First-principles data

Compound	Symmetry	Theory	Result
tetragonal LaNb2Os2	I4/mmm, tetragonal	DFT (r2SCAN)	wavelength at the reflectance minimum 450 nm; reflectance at the local minimum of the reflection spectrum 44 %
monoclinic Ba2CoO6Te	C2/m, monoclinic	r²SCAN+U	absolute local spin moment on Co including SOC 2.59 μ_B
CuNi2(PO4)2	P-1	hybrid DFT (HSE06)	theoretical smallest direct band-gap energy Eg,dir 4.02 eV
α-vanadia	Pmmn, orthorhombic	r²SCAN+rVV10	C11 270 GPa; C12 131 GPa; C13 41.8 GPa; C22 221 GPa; C23 56.9 GPa; C33 48.8 GPa